First-principles data

InBiSc$_2$Te$_6$ (space group Pm, No. 6)
functional: PBE+D3(BJ)
compression modulus: 35 GPa

rhombohedral perovskite caesium germanium bromide(11$\bar{2}$0) surface, film thickness 12.0 Å
functional: DFT-PBE
ionization potential (IP): 5.7 eV

low cristobalite (silicon dioxide)
functional: DFT-PBE
remark: doubtful
c lattice constant: 7.111 angstrom
expt.: a = 4.97, c = 6.92 Å (α cristobalite)

In$_2$AlAs$_2$Sb (space group Imm2, No. 44)
functional: PET-OMat-S (machine-learned potential)
V/N: 30 A^3/atom